{"formula": "fcc Fe(001)", "sg": "No. 225", "case": "7.0 Å film", "xc": "GGA-PBE", "remark": "not the ground state", "largest spin moment on one atom [μB]": 2.690}
{"formula": "TiCrCl₆", "sg": "No. 146", "xc": "rev-vdW-DF2", "largest spin moment on one atom [μB]": 2.992}
{"formula": "LiCr₃O₈", "sg": "No. 58", "xc": "PBEsol+U", "remark": "not the ground state", "largest spin moment on one atom [μB]": 2.716}
{"formula": "CdInGaSe₄", "sg": "No. 82", "case": "point defect Pb_Ga, 1 in 5", "xc": "r²SCAN", "largest spin moment on one atom [μB]": 0.137}
{"formula": "CeTe₃", "sg": "No. 63", "case": "sheet, 2 layers", "xc": "PBE+D3(BJ)", "largest spin moment on one atom [μB]": 0.664}
{"formula": "Ge3Si3N8", "sg": "P31c", "case": "neutral N vacancy (next to 3 Si), 28-atom cell", "xc": "r²SCAN", "largest spin moment on one atom [μB]": 0.110}
{"formula": "molysite (FeCl₃)", "case": "sheet, 2 layers", "xc": "optB88-vdW", "remark": "not the ground state", "largest spin moment on one atom [μB]": 3.841}
{"formula": "Ca₂Ti₂MnO₈(110)", "sg": "No. 12", "case": "10.4 Å film", "xc": "optB88-vdW", "largest spin moment on one atom [μB]": 2.660}
{"formula": "NiFeSb", "sg": "No. 160", "xc": "vdW-DF", "largest spin moment on one atom [μB]": 2.974}
{"formula": "MgMnGe", "case": "(001) film, about 13 Å thick, with Al for the outermost Mg", "xc": "GGA-PBE", "largest spin moment on one atom [μB]": 2.155}
{"formula": "VSnS3Se", "sg": "P21/m", "case": "sheet, 2 layers", "xc": "HSE06", "largest spin moment on one atom [μB]": 1.159}
{"formula": "GeSiN₂O", "sg": "No. 8", "case": "neutral point defect V_Ge, 30-atom cell", "xc": "GGA-PBEsol", "remark": "doubtful", "largest spin moment on one atom [μB]": 0.671}